DFT results

Compound & Theory & Remark & Spread (standard deviation) of the effective U across sites [eV] \\
\hline
N-doped amorphous Ga-Zn-O (one N_O, Ga:Zn = 2:1) & DD-PBE0 & a learned potential made the glass; not checked against measurements, and a related check on crystals missed; a single hole may be bound too weakly & 0.52 \\
O interstitial in amorphous In-Ga-O (In:Ga = 3:1) & HSE06 (relaxed in HSE06) & a learned potential made the glass; not checked against measurements, and a related check on crystals missed & 0.41 \\